Simulation summary

C (Fd$\bar{3}$m), point defect Gd$_{\mathrm{C}}$, charge-neutral, 1 unpaired spin | r²SCAN (remark: its structure depends on the supercell's size) | Gd–C distance to the 2 nearest C neighbors: 1.97 Å | d(Gd–C) for the 3rd nearest C atom: 2.04 Å | interatomic distance r(Gd–C) to the 4th closest C atom: 2.06 Å